First-principles data

DFT (r2SCAN) run on Ti4TaN4 in I4/m, no. 87 finished: ρ = 7.44 g cm⁻³, formation energy ΔEcp relative to the most competing phases = 40 meV/atom, cohesive energy = 6.79 eV atom⁻¹, N(EF) = 0.40 per eV per atom
DFT (r2SCAN) run on Tb2Fe3Al in P21, no. 4 finished: ρ = 8.04 g cm⁻³, formation energy ΔEcp relative to the most competing phases = 65 meV/atom, N(EF) = 0.75 per eV per atom
DFT (r2SCAN) run on Cd3InO4 in I-42m finished: ρ = 6.55 g cm⁻³, formation energy ΔEcp relative to the most competing phases = 104 meV/atom, cohesive energy = 3.37 eV atom⁻¹, N(EF) = 0.11 per eV per atom
r2SCAN+U run on BeGa2O4 in Pnma, no. 62 finished: ρ = 5.59 g cm⁻³, formation energy ΔEcp relative to the most competing phases = 7 meV/atom
optB86b-vdW run on Y3N2 in R-3m, no. 166 finished: ρ = 5.36 g cm⁻³, formation energy ΔEcp relative to the most competing phases = 43 meV/atom, N(EF) = 0.71 per eV per atom
r2SCAN+U run on KBaCd2V3O11 in P21/c finished: ρ = 4.37 g cm⁻³, formation energy ΔEcp relative to the most competing phases = -8 meV/atom
DFT (r2SCAN) run on HoCoSn in Pnma, no. 62 finished: ρ = 9.20 g cm⁻³, formation energy ΔEcp relative to the most competing phases = 39 meV/atom, N(EF) = 0.52 per eV per atom
r2SCAN+rVV10 run on Cu3In2GaSe6 in C2, no. 5 finished: ρ = 5.73 g cm⁻³, formation energy ΔEcp relative to the most competing phases = 4 meV/atom, cohesive energy = 3.62 eV atom⁻¹
DFT (r2SCAN) run on Ag2MgGeS4 in Pc, no. 7 finished: ρ = 4.08 g cm⁻³, cohesive energy = 3.55 eV atom⁻¹
DFT (r2SCAN) run on Mg6TiO8 in Fm-3m, no. 225 finished: ρ = 3.57 g cm⁻³, formation energy ΔEcp relative to the most competing phases = 32 meV/atom, cohesive energy = 5.54 eV atom⁻¹
DFT (r2SCAN) run on Y2Co2I in P63/mmc, no. 194 finished: ρ = 5.98 g cm⁻³, formation energy ΔEcp relative to the most competing phases = -23 meV/atom, cohesive energy = 4.37 eV atom⁻¹, N(EF) = 0.36 per eV per atom
DFT (r2SCAN) run on Cd2SnSiP4 in I-4, no. 82 finished: ρ = 4.42 g cm⁻³, formation energy ΔEcp relative to the most competing phases = 4 meV/atom, cohesive energy = 3.18 eV atom⁻¹
r2SCAN+rVV10 run on Ba4SnSb in I41/amd, no. 141 finished: ρ = 4.62 g cm⁻³, formation energy ΔEcp relative to the most competing phases = 37 meV/atom, cohesive energy = 3.45 eV atom⁻¹, N(EF) = 0.32 per eV per atom
DFT (r2SCAN) run on Th6IrSn2 in P-62m, no. 189 finished: ρ = 11.44 g cm⁻³, formation energy ΔEcp relative to the most competing phases = 13 meV/atom, cohesive energy = 6.04 eV atom⁻¹, N(EF) = 0.93 per eV per atom
DFT (r2SCAN) run on antiperovskite Sc3TlC finished: ρ = 6.25 g cm⁻³, formation energy ΔEcp relative to the most competing phases = -134 meV/atom, cohesive energy = 5.11 eV atom⁻¹, N(EF) = 0.06 per eV per atom
DFT (r2SCAN) run on La3Re2O10 in C2/m, no. 12 finished: ρ = 7.87 g cm⁻³, formation energy ΔEcp relative to the most competing phases = -24 meV/atom, cohesive energy = 6.54 eV atom⁻¹
r2SCAN+rVV10 run on MgPdBi in F-43m, no. 216 finished: ρ = 8.47 g cm⁻³, formation energy ΔEcp relative to the most competing phases = -24 meV/atom, cohesive energy = 3.42 eV atom⁻¹, N(EF) = 0.37 per eV per atom
r2SCAN+rVV10 run on 2H-aluminum nitride finished: ρ = 3.28 g cm⁻³, formation energy ΔEcp relative to the most competing phases = -1654 meV/atom, cohesive energy = 5.95 eV atom⁻¹; vs observed: density = 3.26 g/cm³ (point group 6mm), cohesive energy = 5.76 eV per atom (heats of formation)
DFT (r2SCAN) run on KScSe2 in R-3m finished: ρ = 3.85 g cm⁻³, formation energy ΔEcp relative to the most competing phases = -131 meV/atom, cohesive energy = 4.36 eV atom⁻¹
DFT (r2SCAN) run on Na6OTe2 in Fm-3m finished: ρ = 3.05 g cm⁻³, formation energy ΔEcp relative to the most competing phases = 67 meV/atom, cohesive energy = 2.67 eV atom⁻¹
hybrid DFT (HSE06) run on ErAgO2 in R-3m finished: ρ = 7.93 g cm⁻³, formation energy ΔEcp relative to the most competing phases = -16 meV/atom
DFT (r2SCAN) run on ScInN2 in P-4m2 finished: ρ = 5.20 g cm⁻³, formation energy ΔEcp relative to the most competing phases = 180 meV/atom, cohesive energy = 4.96 eV atom⁻¹
DFT (r2SCAN) run on MgHgZn2S4 in I-4, no. 82 finished: ρ = 4.61 g cm⁻³, formation energy ΔEcp relative to the most competing phases = 24 meV/atom, cohesive energy = 3.06 eV atom⁻¹
DFT (r2SCAN) run on 9R lithium metal in R-3m, no. 166 finished: ρ = 0.55 g cm⁻³, formation energy ΔEcp relative to the most competing phases = -2 meV/atom, N(EF) = 0.46 per eV per atom; vs observed: Li (bcc, Im-3m): density = 0.53 g/cm³ (298 K)